Task: estimate the r²SCAN result for TiGaSb (P4/nmm).
Answer: volume 19 A^3/atom